Calculated properties

With DFT (r2SCAN), we obtain for the near-interface arsenic dangling bond (backed by two gallium atoms and one aluminum atom) in a stack of Al2O3 on arsenic-terminated GaAs(001) (1.0 Å into the GaAs from interface 2, the lower As-terminated (001) face of GaAs against Al2O3) (remark: one site in one model; shallow levels aren't counted) an equilibrium trap charge state with the Fermi level at Ev of GaAs of 1 e and a stable charge state at the CBM of GaAs of -1 e.